Simulation summary

compound & symmetry & system & theory & remark & result \\
\hline
GeNb$_{3}$C$_{3}$Sn & Amm2, No. 38 & - & DFT-r2SCAN & - & E$_{f}$ 0.30 eV per atom \\
V2Mo & Fmmm & - & DFT (LDA) & - & density of electronic states g(E) within roughly 0.2 eV on either side of the Fermi level 1.136 states/eV per atom; mean carrier speed at the Fermi energy 4.411 10⁵ m/s \\
HgCd$_{3}$SeTe$_{3}$ & P3m1, No. 156 & - & DFT-r2SCAN & - & computed E$_{gap}$ 0.33 eV \\
AuAs3O8 & C2/m & - & r2SCAN+rVV10 & - & volume per atom 13.9 Å^3/atom \\
InAl$_{3}$Sb$_{2}$As$_{2}$ & Cm, No. 8 & - & PET-MAD-S 1.6+D3(BJ) (machine-learned potential) & - & volume per atom 26.9 Å^3/atom \\
V$_{4}$S$_{3}$O$_{3}$ & C2, No. 5 & - & DFT-PBEsol & - & D$_{calc}$ 4.161 g/cm^3; mean distance to the closest neighbouring atom 2.087 Å; a-axis lattice constant 5.186 Å; b 10.62 Å; cell parameter along the c axis 5.224 Å; β (conventional cell) 105.2 deg \\
InGa2BP4 & R3m & +1% biaxial strain in the (0001) plane, other dimensions held & DFT-HSE06 & - & computed E$_{gap}$ 0.83 eV \\
ordered SnS$_{0.5}$Te$_{0.5}$ & R-3m, No. 166 & in the Pb$_{2}$STe lattice & DFT-r2SCAN & doubtful: the gap is so narrow that the bands may be crossed or inverted & computed min. direct gap 0.156 eV \\
CdSc2O4 & Fd-3m & - & DFT-r2SCAN & - & static ε$_{r}$ 15.3 \\
NaNdSe$_{2}$ & R-3m, No. 166 & - & DFT-PBEsol & - & maximum atom-resolved spin moment 2.942 μ_B \\
Mn$_{4}$Al$_{4}$Si$_{3}$Ge & I4mm, No. 107 & - & DFT-PBEsol & - & density of electronic states g(E) within roughly 0.4 eV on either side of the Fermi level 0.541 states/eV per atom; near-E$_{F}$ spin polarization -44.00 %; Hill-averaged shear modulus G$_{H}$ 70.26 GPa; polycrystalline Young's modulus (Hill) 182.0 GPa; Γ-point frequency of the computational cell's topmost phonon branch 401.7 cm^-1; maximum atom-resolved spin moment 1.585 μ_B \\
Sc$_{4}$CSeS$_{2}$ & P2/m, No. 10 & - & DFT (LDA) & doubtful: it includes the strain energy of another functional's geometry & E$_{f}$ -1.68 eV per atom \\